{"formula": "Na2BaSrAs2", "sg": "P-4m2", "xc": "DFT (PBEsol)", "remark": "without LO-TO splitting", "highest zone-center phonon [cm⁻¹]": 175}
{"formula": "AlB2P3", "sg": "P3m1", "xc": "hybrid DFT (HSE06)", "remark": "without LO-TO splitting", "highest zone-center phonon [cm⁻¹]": 781}
{"formula": "Zr2InZn", "sg": "P4/mmm", "xc": "DFT (PBEsol)", "remark": "without LO-TO splitting", "highest zone-center phonon [cm⁻¹]": 204}
{"formula": "Ge2BiGaTe5", "sg": "Cm", "case": "on the lattice of Ge2BiSbTe5", "xc": "MACE-MPA-0 (machine-learned potential)", "remark": "without LO-TO splitting", "highest zone-center phonon [cm⁻¹]": 165}
{"formula": "RhCu4", "sg": "I4/mmm", "xc": "PET-MAD-S 1.6 (machine-learned potential)", "remark": "without LO-TO splitting", "highest zone-center phonon [cm⁻¹]": 239}
{"formula": "NbRh2Al3", "sg": "P4/mmm", "case": "+2% biaxial strain in the (001) plane, other dimensions held", "xc": "PET-OMat-S (machine-learned potential)", "remark": "without LO-TO splitting", "highest zone-center phonon [cm⁻¹]": 350}
{"formula": "MoGeC2", "sg": "P3m1", "xc": "DFT (PBEsol)", "remark": "without LO-TO splitting", "highest zone-center phonon [cm⁻¹]": 710}
{"formula": "Bi4Se3O4", "sg": "Amm2", "case": "-3.6% biaxial strain in the (010) plane, other dimensions held", "xc": "SevenNet-0 (machine-learned potential)", "remark": "without LO-TO splitting", "highest zone-center phonon [cm⁻¹]": 410}
{"formula": "LaMo2Ga2C", "sg": "P4/mmm", "xc": "hybrid DFT (HSE06)", "remark": "without LO-TO splitting", "highest zone-center phonon [cm⁻¹]": 606}
{"formula": "SrCo2Sn2", "sg": "I4/mmm", "xc": "DFT (r2SCAN)", "remark": "without LO-TO splitting", "highest zone-center phonon [cm⁻¹]": 247}
{"formula": "Ga3Al2N3P2", "sg": "R3m", "case": "on the lattice of Ga3Al2N3As2", "xc": "DFT (r2SCAN)", "remark": "without LO-TO splitting", "highest zone-center phonon [cm⁻¹]": 684}
{"formula": "Hf2P2Se", "sg": "P-3m1", "xc": "AM05", "remark": "without LO-TO splitting", "highest zone-center phonon [cm⁻¹]": 340}